GaAlBN3 [P3m1], at 9 GPa; r²SCAN; electron effective mass: 0.40 electron masses